First-principles data

DFT-r2SCAN predicts that cristobalite-type BPO4 [I-4] has a rms displacement along one axis (B, 0 K) of 5.0 pm, a rms displacement along one axis (B, 300 K) of 6.9 pm, a rms displacement along one axis (O, 0 K) of 5.3 pm, a rms displacement along one axis (O, 300 K) of 7.9 pm, a rms displacement along one axis (P, 0 K) of 3.8 pm and a rms displacement along one axis (P, 300 K) of 6.0 pm.
DFT-r2SCAN predicts that Al2 O5 Sr2 [#46] (remark: signs depend on the cell's orientation) has a Pockels coefficient (r33) of -1.03 pm/V, a Pockels coefficient (r51) of -0.66 pm/V, a Pockels coefficient (r13) of 0.32 pm/V, a Pockels coefficient (r42) of 0.21 pm/V and a Pockels coefficient (r23) of -0.11 pm/V.
DFT-r2SCAN predicts that B6 Ba7 O18 Sn1 [#148] has an isochoric specific heat at 298 K of 0.388 J/(g K).
DFT-r2SCAN gives Mg2 O3 Zn1 [#36] (T/K = 300) a lattice thermal conductivity within one 100 nm grain (a) of 11 W/(m K), a lattice thermal conductivity within one 100 nm grain (b) of 12 W/(m K) and a lattice thermal conductivity within one 100 nm grain (c) of 20 W/(m K).
r2SCAN+SOC gives holes in Ca2 F6 Sr1 [#139] a Seebeck coefficient at 900 K (doping 1e+18 per cm³) of 930 μV/K, a Seebeck coefficient at 900 K (doping 1e+19 per cm³) of 732 μV/K, a Seebeck coefficient at 900 K (doping 1e+20 per cm³) of 534 μV/K and a Seebeck coefficient at 900 K (doping 1e+21 per cm³) of 337 μV/K.
DFT-HSE06 predicts that Na2BaPbO4 [I-42m] has an electronic permittivity of 3.49, a refractive index of 1.87, a birefringence of 0.008, a reflectance below the gap of 0.091 and an electronic polarisability of 14.3 Å³ per formula unit.
r2SCAN+SOC gives electrons in CuNbS3 [Pnma] (remark: The undoped crystal's own electrons and holes change the coefficient by 10 μV/K or more up to 10¹⁹ per cm³ at 600 K and up to 10²⁰ at 900 K, and the second set's often at heavier doping and lower temperature too. Those values, of which some even have their sign reversed, hang on the gap, and on giving electrons and holes the same relaxation time. r2SCAN usually makes a gap too narrow. HSE06 gives these bands a gap of 1.01 eV) a highest power factor over relaxation time (300 K) of 11 ×10¹⁰ W/(m K² s), a highest power factor over relaxation time (600 K) of 23 ×10¹⁰ W/(m K² s) and a highest power factor over relaxation time (900 K) of 33 ×10¹⁰ W/(m K² s).
r2SCAN+SOC predicts that Ga2 Ru1 [#70] (remark: The undoped crystal's own electrons and holes change the coefficient by 10 μV/K or more up to 10¹⁹ per cm³ at 600 K and up to 10¹⁹ at 900 K, and the second set's often at heavier doping and lower temperature too. Those values hang on the gap, and on giving electrons and holes the same relaxation time. HSE06 gives these bands a gap of 0.59 eV) has a undoped Seebeck coefficient (300 K) of 344 μV/K, a undoped Seebeck coefficient (600 K) of 177 μV/K and a undoped Seebeck coefficient (900 K) of 140 μV/K.
r2SCAN+U gives Mn1 O24 P6 Ti4 [#148] (T/K = 300) a lattice thermal conductivity within one 100 nm grain (a) of 1.8 W/(m K), a lattice thermal conductivity within one 100 nm grain (b) of 1.8 W/(m K) and a lattice thermal conductivity within one 100 nm grain (c) of 1.4 W/(m K).
DFT-r2SCAN gives Mg3 O4 Zn1 [#123] a strongest Raman line of 623 cm-1, a strongest Raman line percent of area of 51, a strongest Raman line efficiency of 8.5 ×10⁻⁹ per cm per sr, a total Raman efficiency of 17 ×10⁻⁹ per cm per sr and a mean electronic permittivity of 3.40.
DFT-r2SCAN predicts that Ba5 Ir2 O9 [#150] (T/K = 300) has a lattice thermal conductivity within one 100 nm grain (a) of 1.1 W/(m K), a lattice thermal conductivity within one 100 nm grain (b) of 1.1 W/(m K) and a lattice thermal conductivity within one 100 nm grain (c) of 1.9 W/(m K).
DFT-r2SCAN gives Li1 Na1 S1 [#129] an isochoric specific heat at 298 K of 1.06 J/(g K).
DFT-r2SCAN predicts that hafnium titanate (HfTiO4) [#18] has an elastic constant (C11) of 319 GPa, an elastic constant (C12) of 180 GPa, an elastic constant (C13) of 186 GPa, an elastic constant (C22) of 354 GPa, an elastic constant (C23) of 133 GPa and an elastic constant (C33) of 313 GPa.
r2SCAN+rVV10 gives Bi2 Ge2 Se5 [#164] a formation energy of -0.3 eV/atom.
DFT-r2SCAN gives Na3WO4F [Pnma] a rms displacement along one axis at 0 K (Na) of 0.066 Å, a rms displacement along one axis at 0 K (W) of 0.034 Å, a rms displacement along one axis at 0 K (O) of 0.070 Å and a rms displacement along one axis at 0 K (F) of 0.065 Å.
DFT-r2SCAN predicts that melilite-type Ba2MgGe2O7 has a mean linear thermal expansion (100 K) of 4.9 ppm/K, a mean linear thermal expansion (200 K) of 7.3 ppm/K, a mean linear thermal expansion (300 K) of 8.5 ppm/K, a mean linear thermal expansion (400 K) of 9.1 ppm/K, a mean linear thermal expansion (500 K) of 9.5 ppm/K and a mean linear thermal expansion (700 K) of 9.9 ppm/K.
DFT-r2SCAN predicts that As1 Cu1 Mg1 [#129] (T/K = 300) has a lattice thermal conductivity (a) of 1.7 W/(m K), a lattice thermal conductivity (b) of 1.7 W/(m K) and a lattice thermal conductivity (c) of 1.6 W/(m K).
r2SCAN+U predicts that ZnMn(CO3)2 [R-3] has an energy above hull of 1 meV/atom and a density of 4.06 g/cm³.
DFT-r2SCAN gives Ga1 Ir1 Mg1 Ti1 [#216] a largest Pockels coefficient of 0.84 pm/V, a largest n3r of 71.4 pm/V, a largest n3r over the permittivity along the field of 2.01 pm/V and a refractive index of 4.402.
DFT-r2SCAN predicts that Ba1 Si1 Sr1 [#62] (T/K = 300) has a cubic forces at classical thermal displacements percent of harmonic of 20, a four phonon percent of heat carrying phonons scattering of 7 and a tunnelling percent of conductivity of 11.
r2SCAN+U gives Ba3 Ir1 Mn2 O9 [#166] a rms displacement along one axis at 0 K (Ba) of 0.037 Å, a rms displacement along one axis at 0 K (Mn) of 0.035 Å, a rms displacement along one axis at 0 K (Ir) of 0.028 Å and a rms displacement along one axis at 0 K (O) of 0.057 Å.
PBEsol+SOC gives B1 Ir3 Sc1 [#221] a resistivity at 300 K of 28 μΩ cm.
r2SCAN+rVV10 gives BaEr2Se4 [Pnma] a mean on site force constant (Ba) of 72 N/m, a mean on site force constant (Er) of 122 N/m and a mean on site force constant (Se) of 96 N/m.
DFT-r2SCAN gives Ge1 N2 Sr1 [#122] an elastic constant (C11) of 278 GPa, an elastic constant (C12) of 74.1 GPa, an elastic constant (C13) of 87.2 GPa, an elastic constant (C33) of 121 GPa, an elastic constant (C44) of 78.8 GPa and an elastic constant (C66) of 39.2 GPa.